Calculated properties

r²SCAN+rVV10//rev-vdW-DF2 run on Si₃H₈* → SiH₃SiH₂* + SiH₃* on Si-terminated NiSi₂(111) with 7.8 CO nm⁻² preadsorbed, simulation cell of 1.15 nm² in the surface plane (remark: the same calculation in rev-vdW-DF2 missed its lab check on clean surfaces' barriers; the surface itself rearranges; the layer rearranges into a lower form than its reference; an adsorbed state may be short-lived; the layer has a lower arrangement that the search missed; counts from the reactant's rearranged layer; the top may be too high, as its layer is in a higher form than the reactant's; the layer is metastable; only an estimate, as no saddle converged) finished: ETS − EIS, with the adsorbed reactant as initial state = 1.65 eV
binary-encounter-Bethe (BEB) theory on G0W0 levels//ωB97X-D3(BJ) run on gaseous SeOCl2, name: dichlorooxoselenium (remark: not checked against measurements) finished: electron-impact TICS at 100 eV = 11.4 Å², electron-impact TICS at 200 eV = 8.99 Å², electron-impact TICS at 500 eV = 5.24 Å², electron-impact TICS at 1000 eV = 3.16 Å²